[HSE06 hybrid DFT] orthorhombic Pt₃Ta₂S₈ [Pbam]: calculated lowest direct bandgap = 1.41 eV, calculated fundamental gap including spin–orbit effects = 1.16 eV
[HSE06 hybrid DFT] chernovite (yttrium arsenate): calculated lowest direct bandgap = 6.10 eV